Calculations on MgSc<sub>2</sub>Pd<sub>3</sub> (space group P4/mmm) (at 5 GPa) with r²SCAN yield a cell length a of 3.236 Å, a unit-cell edge length c of 9.469 Å, a mass density of 7.259 g/cm³, an average distance from each atom to its closest neighbor of 2.770 Å, a minimum first-shell distance around Pd of 2.751 Å and a longest center-to-vertex distance in the Pd coordination polyhedron of 3.236 Å.

With r2SCAN+rVV10, we obtain for RuNiAgAl<sub>2</sub> (space group I4mm) (remark: doubtful: the average over energy may be far from the value at the Fermi level itself, and can even change the other way) a D(E) averaged from about 0.2 eV below to about 0.2 eV above E<sub>F</sub> of 0.373 states/eV per atom.

Calculations on Sc<sub>4</sub>GeSe<sub>2</sub>Te (space group P2/m) with HSE06 yield a D(E) averaged from about 0.2 eV below to about 0.2 eV above E<sub>F</sub> of 0.306 states/eV per atom.

With HSE06, we obtain for TaFePtPd (space group I-4m2) a calculated electronic band gap of 0.0 eV.

With LDA, we obtain for ordered Sn<sub>0.125</sub>Ge<sub>0.75</sub>Si<sub>0.125</sub> (space group P3m1) (at 1.5 GPa) (remark: without LO-TO splitting) a top zone-centre optical mode of 379 cm-1.

With GGA-PBEsol, we obtain for Cu<sub>2</sub>GaBS<sub>4</sub> (space group I-42m) (remark: doubtful) a static dielectric constant κ of 11.

Calculations on Be2Hg2ZnS5 (space group I-4m2) (-1.2% uniaxial strain along [110]) with DD-PBE0 yield a calculated electronic band gap of 2.0 eV.

With BEEF-vdW, we obtain for MoSiC<sub>2</sub> (space group P6<sub>3</sub>mc) an E<sub>form</sub> of 0.3 eV per atom.

With GGA-PBEsol, we obtain for Ni6Ga4AlSn (space group I4/mmm) a lowest optical phonon frequency at Γ (imaginary shown as negative) of 55.04 cm-1.

Calculations on In<sub>5</sub>P<sub>2</sub>As<sub>2</sub>Sb (space group Cm) (+1.6% uniaxial strain along [100], other dimensions held) with r²SCAN yield an E<sub>strain</sub> of 2.437 meV per atom and a uniaxial stress (+ tensile, − compressive) of 1.681 GPa.

Calculations on Sr<sub>2</sub>InO<sub>3</sub>F (space group P4/nmm) with HSE06 yield a volume per atom of 16 Å^3/atom.

With vdW-DF3-opt1, we obtain for InAu<sub>2</sub>Sb (space group Pm) (-0.75% uniaxial strain along [010]) a D(E) averaged from about 0.2 eV below to about 0.2 eV above E<sub>F</sub> of 0.401 states/eV per atom and a mean Fermi velocity ⟨v<sub>F</sub>⟩ of 8.924 10⁵ m/s.

Calculations on Li<sub>2</sub>CrOF<sub>5</sub> (space group Cm) with HSE06 yield a calculated electronic band gap of 4.3 eV.

With MVS, we obtain for vacancy-ordered double perovskite cesium hexachloroplumbate(IV) (on the lattice of Cs2GeCl6) a calculated electronic band gap of 2.5 eV.

With PET-OMAD-S (machine-learned potential), we obtain for Pb<sub>4</sub>MgTeSe<sub>4</sub> (space group I4/m) an E<sub>form</sub> of -0.6 eV per atom.

With r²SCAN, we obtain for MgNb2Ni3 (space group P4/mmm) (remark: without LO-TO splitting) a top zone-centre optical mode of 293 cm-1.

With HSE06, we obtain for SnZn<sub>4</sub>Se<sub>5</sub> (space group I-4m2) a calculated electronic band gap of 1.4 eV.

With HSE06, we obtain for Rh10SnPb (space group C2/m) a volume per atom of 15 Å^3/atom.

Calculations on SrInGaSnO<sub>6</sub> (space group R3) with r2SCAN+D3(BJ)-ATM (remark: doubtful) yield a hole effective mass m<sub>h</sub>* harmonically averaged over directions of 2.959 m₀.

As measured, unstrained CrGa2S4 (spinel, Fd-3m) has a density of 4.31 g/cm³ (X-ray density). Calculations on CrGa2S4 (space group P-3m1) (-1.5% biaxial strain in the (0001) plane) with r2SCAN+rVV10 yield a cell length a of 3.611 Å, a unit-cell edge length c of 12.26 Å, a mass density of 3.833 g/cm³, an average distance from each atom to its closest neighbor of 2.289 Å, a minimum first-shell distance around Cr of 2.462 Å and a longest center-to-vertex distance in the Cr coordination polyhedron of 2.462 Å.

Calculations on HfSnS<sub>2</sub>Se<sub>2</sub> (space group P-3m1) (-1.5% biaxial strain in the (0001) plane) with r2SCAN+D3(BJ) yield a volume per atom of 23 Å^3/atom.

Calculations on TeSO<sub>6</sub> (space group R-3) with PET-MAD-S 1.6 (machine-learned potential) (remark: without LO-TO splitting) yield a top zone-centre optical mode of 815 cm-1.

Calculations on RbNa<sub>2</sub>H<sub>3</sub> (space group Immm) (+1.5% uniaxial strain along [001], other dimensions held) with r2SCAN0 yield a calculated smallest direct gap of 5.107 eV, an E<sub>strain</sub> of 0.453 meV per atom and a uniaxial stress (+ tensile, − compressive) of 0.521 GPa.

With HSE06, we obtain for ScAgSe2 (space group C2/m) an E<sub>form</sub> of -1.3 eV per atom.